Calculated properties

We ran LAK on r2SCAN geometries on 4H-SiC (space group P6₃mc) in which Ti replaces 6.25% of the C atoms (3.0×10²¹ cm⁻³) (periodically repeated neutral dopants, k site coordinated by 4 Si, r2SCAN lattice constants of the pristine host, site symmetry m, no SOC) (remark: not checked against measurements; the structure may be peculiar to so small a cell) and found that its calculated mean energy of the lowest Ti d level in the gap (above the valence band edge) is 0.930 eV, its calculated bottom of the lowest Ti d level in the gap (above the valence band edge) is 0.54 eV, its calculated top of the lowest Ti d level in the gap (above the valence band edge) is 1.22 eV, its filling of the lowest Ti d level in the gap is 100 % and its share on Ti of the lowest Ti d level in the gap is 36 %.